First-principles data

amorphous InGaZnO₄, In atom (with a share of the trapped electrons; neighbours O at 2.10, 2.24 and 2.30 Å; nearest metal In at 2.99 Å; 3.11 Å from the defect) at interstitial H (charge -1; as a hydroxyl; nearest metals Zn at 2.4 Å, Ga at 2.4 Å, Zn at 2.7 Å, In at 3.1 Å and In at 3.3 Å) | HSE06 ΔSCF on r2SCAN geometries (remark: not checked against measurements; a learned potential made the glass; metals trap two of the electrons, and in HSE06 such forms are almost never as stable as charge +1; includes a lasting rearrangement of the glass; without the cell's charged background, about 0.2 eV higher per unit of positive charge) | XPS chemical shift ΔE_b of the In 3d level relative to its mean in the defect-free film 0.36 eV